First-principles data

Formula & System & Method & Remark & Result \\
\hline
Sb on Ru's site in amorphous Ru50Ti50 & mean over sites & r2SCAN meta-GGA & this method missed its lab check; a learned potential made the glass; some hops end in hardly any well; sites were chosen for an easy hop of the host's atom & difference in vacancy-mediated diffusion activation energy from Ru self-diffusion, taken as barrier difference less vacancy binding energy -0.65 eV \\
amorphous InGaZnO4 with 6.9 OH/nm² & band of the O-H stretch of weakly hydrogen-bonded OH bonded to two Zn (the higher in wavenumber of 2 such; one mode per cell) at the reacting site before the step O-MoO2Cl* + H2O → O-MoO2(OH)* + HCl (earlier: MoO2Cl2 binds at O-H and loses Cl as HCl), A_cell = 1.2 nm² & DFT (PBEsol) & not checked against measurements; one small patch, and a learned potential made the glass; rough, from few k-points & absolute IR intensity A per cell (E ∥ surface, both directions summed) 120 km/mol \\